DFT results

Compound & Symmetry & Functional & Remark & Result \\
\hline
NaIrS$_{2}$ & P-3m1 & PET-MAD-S 1.6 (machine-learned potential) & - & enthalpy of formation -0.87 eV/atom \\
Cu2In2Te3S & C2 & HSE06 & doubtful: it includes the strain energy of another functional's geometry & formation energy referenced to the I-42d phases of CuInS$_{2}$ and CuInTe$_{2}$ 22.13 meV per atom \\
Hf$_{2}$V$_{2}$W$_{3}$ & R-3m & r2SCAN+D3(BJ) & - & density of states N(E) averaged over approximately E$_{F}$ ± 0.2 eV 1.079 states/eV per atom \\
ordered BaSn$_{0.5}$Ge$_{0.5}$O$_{3}$ & P2$_{1}$ & LDA & - & m$_{h}$* (harmonic average over directions) 3.508 m0 \\